1. RhAl (rhodium aluminide) (space group Pm3̄m), unsupported (110) film with a thickness of 1.05 nm, made, 5 atomic planes, ordered array of 8 O adatoms per nm² on the upper surface, at 300 K, current flow in the [001] direction: r²SCAN (remark: not checked against measurements) ballistic conductance per unit width G/W 8.31 G₀/nm, ballistic Landauer conductance per cross-sectional area G/A 0.612 ×10¹⁵ S/m², ballistic G/A as a fraction of the bulk value 1.30, electrical conductivity normalized to the bulk value for the same constant relaxation time 0.921, ballistic conductance normalized to the clean-film value in the same crystallographic direction 0.921
2. CoSi₂ (cobalt disilicide) (space group Fm3̄m), unsupported (111) film with a thickness of 3.99 nm, made, atomic layers: 39, termination: Si on Co (both faces), unrelaxed first interlayer spacing: 0.77 Å, temperature: 300 K, current direction: [12̄1]: PBEsol on rescaled r²SCAN geometries (remark: not checked against measurements) ballistic conductance per unit width G/W 38.7 G₀/nm, ballistic Landauer conductance per cross-sectional area G/A 0.751 ×10¹⁵ S/m², ballistic G/A as a fraction of the bulk value 0.917, electrical conductivity normalized to the bulk value for the same constant relaxation time 0.755
3. Ir (iridium) (space group Fm3̄m), unsupported (111) film with a thickness of 3.11 nm, made, 14 atomic planes, ordered array of 7.8 H adatoms per nm² on the upper surface, at 300 K, current flow in the [12̄1] direction: PBEsol + non-self-consistent spin-orbit coupling on rescaled r²SCAN geometries (remark: not checked against measurements) conductance per unit width in the ballistic limit (Fermi energy shifted by -0.2 eV) 56.0 G₀/nm, conductance per unit width in the ballistic limit (Fermi energy shifted by -0.1 eV) 57.0 G₀/nm, conductance per unit width in the ballistic limit (Fermi energy shifted by +0.1 eV) 56.2 G₀/nm, conductance per unit width in the ballistic limit (Fermi energy shifted by +0.2 eV) 55.4 G₀/nm
4. Mo (molybdenum) (space group Im3̄m), unsupported (100) film with a thickness of 0.63 nm, made, 4 atomic planes, ordered array of 10.1 H adatoms per nm² on the upper surface, at 300 K, current flow in the [011] direction: r²SCAN (remark: not checked against measurements) conductance per unit width in the ballistic limit (Fermi energy shifted by -0.2 eV) 9.31 G₀/nm, conductance per unit width in the ballistic limit (Fermi energy shifted by -0.1 eV) 8.80 G₀/nm, conductance per unit width in the ballistic limit (Fermi energy shifted by +0.1 eV) 7.82 G₀/nm, conductance per unit width in the ballistic limit (Fermi energy shifted by +0.2 eV) 7.18 G₀/nm
5. RuAl (ruthenium monoaluminide) (space group Pm3̄m), unsupported (100) film with a thickness of 1.04 nm, made, 7-atomic-layer slab, Al termination on both surfaces, ordered F overlayer adsorbed on the upper one at a coverage of 5.6 atoms/nm², 300 K, current ∥ [010]: RPBE on rescaled r²SCAN geometries (remark: not checked against measurements) ballistic conductance per unit width G/W 11.7 G₀/nm, ballistic Landauer conductance per cross-sectional area G/A 0.860 ×10¹⁵ S/m², ballistic G/A as a fraction of the bulk value 0.693, electrical conductivity normalized to the bulk value for the same constant relaxation time 0.585, ballistic conductance normalized to the clean-film value in the same crystallographic direction 1.15
6. Rh (space group Fm-3m), free-standing 1.14 nm thick (100) film, 6 atomic layers, with 6.9 N atoms/nm² adsorbed in an ordered layer on the top face, 300 K, current along [011]: PBEsol on rescaled r²SCAN geometries (remark: not checked against measurements) conductance per unit width in the ballistic limit (Fermi energy shifted by -0.2 eV) 19.2 G₀/nm, conductance per unit width in the ballistic limit (Fermi energy shifted by -0.1 eV) 19.3 G₀/nm, conductance per unit width in the ballistic limit (Fermi energy shifted by +0.1 eV) 20.3 G₀/nm, conductance per unit width in the ballistic limit (Fermi energy shifted by +0.2 eV) 19.7 G₀/nm
7. NiSi (nickel monosilicide) (space group Pnma), unsupported (010) film with a thickness of 0.5 nm, made, 3 monolayers, 300 K, transport along [100]: PBEsol on rescaled r²SCAN geometries (remark: not checked against measurements) conductance per unit width in the ballistic limit (Fermi energy shifted by -0.2 eV) 4.23 G₀/nm, conductance per unit width in the ballistic limit (Fermi energy shifted by -0.1 eV) 3.85 G₀/nm, conductance per unit width in the ballistic limit (Fermi energy shifted by +0.1 eV) 4.13 G₀/nm, conductance per unit width in the ballistic limit (Fermi energy shifted by +0.2 eV) 4.84 G₀/nm
8. Ru (elemental ruthenium) (space group P6₃/mmc), unsupported (101̄0) film with a thickness of 1.41 nm, made, thickness 12 atomic layers, two Ru-terminated surfaces, each cut 0.78 Å above the underlying layer, T = 300 K, I ∥ [12̄10]: PBEsol on rescaled r²SCAN geometries (remark: not checked against measurements; functionals differ widely on its moments) conductance per unit width in the ballistic limit (Fermi energy shifted by -0.2 eV) 21.4 G₀/nm, conductance per unit width in the ballistic limit (Fermi energy shifted by -0.1 eV) 23.5 G₀/nm, conductance per unit width in the ballistic limit (Fermi energy shifted by +0.1 eV) 25.4 G₀/nm, conductance per unit width in the ballistic limit (Fermi energy shifted by +0.2 eV) 24.4 G₀/nm
9. MoSi₂ (moly disilicide) (space group I4/mmm), unsupported (101) film with a thickness of 1.19 nm, made, atomic layers: 12, termination: Si on Mo (both faces), unrelaxed first interlayer spacing: 0.99 Å, temperature: 300 K, current direction: [010]: r²SCAN (remark: not checked against measurements) ballistic conductance per unit width G/W 7.47 G₀/nm, ballistic Landauer conductance per cross-sectional area G/A 0.488 ×10¹⁵ S/m², ballistic G/A as a fraction of the bulk value 4.51, electrical conductivity normalized to the bulk value for the same constant relaxation time 2.86
10. WSi2 (space group I4/mmm), free-standing 0.68 nm thick (110) film, 3 atomic layers, 300 K, current along [1-1-1]: r²SCAN (remark: not checked against measurements) ballistic conductance per unit width G/W 7.09 G₀/nm, ballistic Landauer conductance per cross-sectional area G/A 0.806 ×10¹⁵ S/m², ballistic G/A as a fraction of the bulk value 5.29, electrical conductivity normalized to the bulk value for the same constant relaxation time 2.71
11. MoP (molybdenum monophosphide) (space group P6̄m2), unsupported (101̄0) film with a thickness of 1.12 nm, made, 8 atomic layers thick, different top and bottom surfaces, ordered adsorption of Cl (9.7 atoms/nm²) on the P-terminated top only, conduction along [12̄10] at 300 K: RPBE on rescaled r²SCAN geometries (remark: not checked against measurements; the adsorbed atoms are so close that they probably repel and overlap) ballistic conductance per unit width G/W 7.74 G₀/nm, ballistic Landauer conductance per cross-sectional area G/A 0.531 ×10¹⁵ S/m², ballistic G/A as a fraction of the bulk value 0.880, electrical conductivity normalized to the bulk value for the same constant relaxation time 0.603, ballistic conductance normalized to the clean-film value in the same crystallographic direction 0.948
12. Al3Sc (space group Pm-3m), free-standing 1.18 nm thick (111) film, 5 atomic layers, with 3.5 N atoms/nm² adsorbed in an ordered layer on the top face, 300 K, current along [1-21]: r²SCAN (remark: not checked against measurements) ballistic conductance per unit width G/W 4.61 G₀/nm, ballistic Landauer conductance per cross-sectional area G/A 0.302 ×10¹⁵ S/m², ballistic G/A as a fraction of the bulk value 0.538, electrical conductivity normalized to the bulk value for the same constant relaxation time 0.246, ballistic conductance normalized to the clean-film value in the same crystallographic direction 0.892